Simulation summary

Within scalar-relativistic LDA, the Sr + Y system (two neutral atoms in free space) (lowest-lying state found, measured from the free-atom dissociation limit) (remark: not checked against measurements) is found to have an interaction energy ΔE_int at 2.2 Å of 1.978 eV, an interaction energy ΔE_int at 2.4 Å of 0.772 eV, an interaction energy ΔE_int at 2.6 Å of 0.145 eV, an interaction energy ΔE_int at 2.8 Å of -0.267 eV and an interaction energy ΔE_int at 3 Å of -0.503 eV. Within scalar-relativistic CCSD(T), an isolated pair of neutral Mg and K atoms (lowest electronic state found, relative to the separate atoms) (remark: not checked against measurements) is found to have an interaction energy ΔE_int at 1.5 Å of 13.30 eV, an interaction energy ΔE_int at 1.6 Å of 9.949 eV, an interaction energy ΔE_int at 1.8 Å of 6.018 eV, an interaction energy ΔE_int at 2 Å of 3.938 eV, an interaction energy ΔE_int at 2.2 Å of 2.653 eV and an interaction energy ΔE_int at 2.4 Å of 1.725 eV. the Mn + Se system (two neutral atoms in free space) (lowest-lying state found, measured from the free-atom dissociation limit) was studied in scalar-relativistic MP2 (remark: not checked against measurements), where its interaction energy ΔE_int at 0.9 Å equals 171.5 eV, its interaction energy ΔE_int at 1 Å equals 104.9 eV, its interaction energy ΔE_int at 1.2 Å equals 41.48 eV, its interaction energy ΔE_int at 1.3 Å equals 25.62 eV, its interaction energy ΔE_int at 1.4 Å equals 15.68 eV and its interaction energy ΔE_int at 1.5 Å equals 9.386 eV. Within scalar-relativistic MP2, the In + Sb system (two neutral atoms in free space) (lowest-lying state found, measured from the free-atom dissociation limit) (remark: not checked against measurements) is found to have an interaction energy ΔE_int at 1 Å of 288.8 eV, an interaction energy ΔE_int at 1.1 Å of 182.7 eV, an interaction energy ΔE_int at 1.2 Å of 116.0 eV, an interaction energy ΔE_int at 1.3 Å of 74.26 eV, an interaction energy ΔE_int at 1.4 Å of 47.89 eV and an interaction energy ΔE_int at 1.5 Å of 30.95 eV. the V + Ge system (two neutral atoms in free space) (lowest-lying state found, measured from the free-atom dissociation limit) was studied in scalar-relativistic r²SCAN (remark: not checked against measurements), where its interaction energy ΔE_int at 0.25 Å equals 7938.0 eV, its interaction energy ΔE_int at 0.3 Å equals 5151.7 eV, its interaction energy ΔE_int at 0.35 Å equals 3538.5 eV, its interaction energy ΔE_int at 0.4 Å equals 2507.6 eV, its interaction energy ΔE_int at 0.45 Å equals 1739.4 eV and its interaction energy ΔE_int at 0.5 Å equals 1232.2 eV. Within scalar-relativistic MP2, the Cd + I system (two neutral atoms in free space) (lowest-lying state found, measured from the free-atom dissociation limit) (remark: not checked against measurements) is found to have an interaction energy ΔE_int at 1.6 Å of 21.85 eV, an interaction energy ΔE_int at 1.8 Å of 8.819 eV, an interaction energy ΔE_int at 2 Å of 2.822 eV, an interaction energy ΔE_int at 2.2 Å of 0.152 eV, an interaction energy ΔE_int at 2.4 Å of -0.897 eV and an interaction energy ΔE_int at 2.6 Å of -1.158 eV. Within scalar-relativistic ωB97M-V, the Co + La system (two neutral atoms in free space) (lowest-lying state found, measured from the free-atom dissociation limit) (remark: not checked against measurements) is found to have an interaction energy ΔE_int at 1.3 Å of 26.17 eV, an interaction energy ΔE_int at 1.4 Å of 14.08 eV, an interaction energy ΔE_int at 1.5 Å of 6.699 eV, an interaction energy ΔE_int at 1.6 Å of 2.334 eV, an interaction energy ΔE_int at 1.8 Å of -1.312 eV and an interaction energy ΔE_int at 2 Å of -1.780 eV. Within scalar-relativistic MP2, an isolated pair of neutral Zr and Ta atoms (lowest electronic state found, relative to the separate atoms) (remark: not checked against measurements; lacks spin-orbit coupling, which matters here) is found to have an interaction energy ΔE_int at 1.1 Å of 130.1 eV, an interaction energy ΔE_int at 1.2 Å of 79.33 eV and an interaction energy ΔE_int at 1.3 Å of 47.37 eV. the He + Au system (two neutral atoms in free space) (lowest-lying state found, measured from the free-atom dissociation limit) was studied in scalar-relativistic Hartree-Fock (remark: not checked against measurements), where its interaction energy ΔE_int at 0.1 Å equals 9628.4 eV, its interaction energy ΔE_int at 0.125 Å equals 6559.0 eV, its interaction energy ΔE_int at 0.15 Å equals 4665.3 eV, its interaction energy ΔE_int at 0.2 Å equals 2582.1 eV, its interaction energy ΔE_int at 0.25 Å equals 1581.5 eV and its interaction energy ΔE_int at 0.3 Å equals 1042.9 eV. Within scalar-relativistic MP2, the Ca + Ag system (two neutral atoms in free space) (lowest-lying state found, measured from the free-atom dissociation limit) (remark: not checked against measurements) is found to have an interaction energy ΔE_int at 2.2 Å of -0.116 eV and an interaction energy ΔE_int at 2.4 Å of -0.851 eV. Within scalar-relativistic LDA, the Cl + Xe system (two neutral atoms in free space) (lowest-lying state found, measured from the free-atom dissociation limit) (remark: not checked against measurements) is found to have an interaction energy ΔE_int at 2 Å of 3.082 eV, an interaction energy ΔE_int at 2.2 Å of 0.850 eV, an interaction energy ΔE_int at 2.4 Å of -0.153 eV, an interaction energy ΔE_int at 2.6 Å of -0.530 eV and an interaction energy ΔE_int at 2.8 Å of -0.604 eV. the O + P system (two neutral atoms in free space) (lowest-lying state found, measured from the free-atom dissociation limit) was studied in scalar-relativistic LDA (remark: not checked against measurements), where its interaction energy ΔE_int at 0.1 Å equals 9034.8 eV, its interaction energy ΔE_int at 0.125 Å equals 6344.9 eV, its interaction energy ΔE_int at 0.15 Å equals 4692.7 eV, its interaction energy ΔE_int at 0.2 Å equals 2823.5 eV, its interaction energy ΔE_int at 0.25 Å equals 1808.5 eV and its interaction energy ΔE_int at 0.3 Å equals 1199.4 eV. Within scalar-relativistic MP2, the He + Ir system (two neutral atoms in free space) (lowest-lying state found, measured from the free-atom dissociation limit) (remark: not checked against measurements; lacks spin-orbit coupling, which matters here) is found to have an interaction energy ΔE_int at 2.4 Å of 0.272 eV, an interaction energy ΔE_int at 2.6 Å of 0.165 eV and an interaction energy ΔE_int at 2.8 Å of 0.092 eV. the N + As system (two neutral atoms in free space) (lowest-lying state found, measured from the free-atom dissociation limit) was studied in scalar-relativistic LDA (remark: not checked against measurements), where its interaction energy ΔE_int at 1.5 Å equals -6.195 eV. the Kr + Ir system (two neutral atoms in free space) (lowest-lying state found, measured from the free-atom dissociation limit) was studied in scalar-relativistic CCSD(T) (remark: not checked against measurements; lacks spin-orbit coupling, which matters here), where its interaction energy ΔE_int at 1.1 Å equals 143.8 eV, its interaction energy ΔE_int at 1.2 Å equals 91.44 eV, its interaction energy ΔE_int at 1.3 Å equals 58.67 eV, its interaction energy ΔE_int at 1.4 Å equals 37.81 eV, its interaction energy ΔE_int at 1.5 Å equals 24.38 eV and its interaction energy ΔE_int at 1.6 Å equals 15.68 eV. the Si + V system (two neutral atoms in free space) (lowest-lying state found, measured from the free-atom dissociation limit) was studied in scalar-relativistic CCSD(T) (remark: not checked against measurements), where its interaction energy ΔE_int at 1 Å equals 66.21 eV, its interaction energy ΔE_int at 1.1 Å equals 40.87 eV, its interaction energy ΔE_int at 1.2 Å equals 25.64 eV, its interaction energy ΔE_int at 1.3 Å equals 16.36 eV, its interaction energy ΔE_int at 1.4 Å equals 9.975 eV and its interaction energy ΔE_int at 1.5 Å equals 5.788 eV.